Simulation summary

Within PBEsol, HfIn2O7Si (Cm, no. 8) is found to have a Debye characteristic temperature from elastic data of 372.6 K.
Within PBEsol, Al2CaSi2Y (C2/m, no. 12) is found to have a Debye characteristic temperature from elastic data of 482.4 K.
BC3V2W2 (Cm, no. 8) was studied in PET-OMAD-S (machine-learned potential), where its Debye characteristic temperature from elastic data equals 524.8 K.
TaNbIn (I4mm) was studied in PBEsol, where its Debye characteristic temperature from elastic data equals 320.8 K.
ordered Zn0.5Cd0.5WSe4 (P2, no. 3) was studied in PET-OMat-S (machine-learned potential), where its Debye characteristic temperature from elastic data equals 192.6 K.
YSc3Pt4Ag4 (Cm) was studied in PET-MAD-S 1.6 (machine-learned potential), where its Debye characteristic temperature from elastic data equals 216.1 K.
Within SevenNet-0 (machine-learned potential), Hf6MnZn5 (Immm) is found to have a Debye characteristic temperature from elastic data of 140.0 K.
Within r2SCAN, La3Pd4Ga4 (Immm) is found to have a Debye characteristic temperature from elastic data of 168.3 K.
O5Ta2 (C2/m, no. 12) was studied in r2SCAN (remark: doubtful: it relaxed to a cell whose proportions differ from the given one's by over 8%), where its Debye characteristic temperature from elastic data equals 268.5 K.
ordered BaSe0.25Te0.75 (Cmmm, no. 65) was studied in AM05, where its Debye characteristic temperature from elastic data equals 187.4 K.
Within EAM (force field), Ta3TiMo2Pt2 (I4mm) is found to have a Debye characteristic temperature from elastic data of 271.6 K.
Within PET-OMat-S (machine-learned potential), Ba2SiTe4 (Ama2, no. 40) is found to have a Debye characteristic temperature from elastic data of 131.4 K.